Simulation summary

| Formula | Symmetry | System | Theory | Result |
|---|---|---|---|---|
| B2NiW2 | Immm, no. 71 | S dopant on a B site, 1 out of 14 | r2SCAN | D(E) averaged from about 0.4 eV below to about 0.4 eV above EF 0.318 states/eV per atom |
| GeWZr | Pnma, no. 62 | neutral Ge vacancy defect, supercell of 24 atoms | r²SCAN+rVV10 | D(E) averaged from about 0.4 eV below to about 0.4 eV above EF 0.434 states/eV per atom |
| Cu2Te | C2/m | neutral Te-on-Cu antisite (11-fold site), 24-atom cell | HSE06+D3(BJ) | D(E) averaged from about 0.4 eV below to about 0.4 eV above EF 0.199 states/eV per atom |
| HfS3Zr | C2/m, no. 12 | - | MS-PBEl | D(E) averaged from about 0.4 eV below to about 0.4 eV above EF 0.390 states/eV per atom |
| Fe4GaGeIr2 | P-4m2, no. 115 | neutral Fe vacancy defect (site 1 of 3), supercell of 32 atoms | r2SCAN | D(E) averaged from about 0.4 eV below to about 0.4 eV above EF 0.508 states/eV per atom; DOS spin polarization near EF -31.52 %; M_tot per cell 41.59 μB; maximum atom-resolved spin moment 2.949 μB |
| Ag2Al5Cu5 | P3m1, no. 156 | Ga dopant on an Al site (site 4 of 5), Ga doping level: 5% | HSE06 | D(E) averaged from about 0.4 eV below to about 0.4 eV above EF 0.262 states/eV per atom |
| Ga5LaPd | P4/mmm, no. 123 | Sr dopant on a La site, 1 out of 4 | WC | D(E) averaged from about 0.4 eV below to about 0.4 eV above EF 0.407 states/eV per atom |
| Au2Pt | I4/mmm, no. 139 | neutral Pt-on-Au antisite defect, supercell of 27 atoms | HSE06 | D(E) averaged from about 0.4 eV below to about 0.4 eV above EF 0.327 states/eV per atom |
| Co5Fe5NiPt | Imm2, no. 44 | neutral Co vacancy defect (site 2 of 5), supercell of 24 atoms | PBEsol | D(E) averaged from about 0.4 eV below to about 0.4 eV above EF 0.834 states/eV per atom; DOS spin polarization near EF -54.70 %; M_tot per cell 44.95 μB; maximum atom-resolved spin moment 2.952 μB |
| HfMgZn11 | P-1, no. 2 | Al dopant on a Zn site (next to 10 Zn), 1 out of 22 | r²SCAN+SOC | D(E) averaged from about 0.4 eV below to about 0.4 eV above EF 0.216 states/eV per atom |
| AgAu2 | I41/amd, no. 141 | neutral Ag vacancy defect, supercell of 24 atoms | N12 | D(E) averaged from about 0.4 eV below to about 0.4 eV above EF 0.307 states/eV per atom |
| Ge3La2Pt | Pmm2, no. 25 | K dopant on a La site (next to 8 Ge and 4 Pt), 1 out of 8 | BEEF-vdW | D(E) averaged from about 0.4 eV below to about 0.4 eV above EF 0.464 states/eV per atom |
| Pt5RuTi2 | Pbam, no. 55 | neutral Pt vacancy defect (site 3 of 3), supercell of 32 atoms | PBEsol | D(E) averaged from about 0.4 eV below to about 0.4 eV above EF 0.544 states/eV per atom |
| Pt2Rh3Ru5 | P3m1, no. 156 | Cu dopant on a Rh site (site 3 of 3), Cu doping level: 16.7% | PBEsol | D(E) averaged from about 0.4 eV below to about 0.4 eV above EF 1.113 states/eV per atom |
| Ba4I2SeTe | Cmmm, no. 65 | - | PBEsol | D(E) averaged from about 0.4 eV below to about 0.4 eV above EF 0.386 states/eV per atom |
| Ru6Si5Zn | C2/m, no. 12 | neutral Si vacancy defect (site 2 of 3), supercell of 24 atoms | r2SCAN | D(E) averaged from about 0.4 eV below to about 0.4 eV above EF 0.560 states/eV per atom |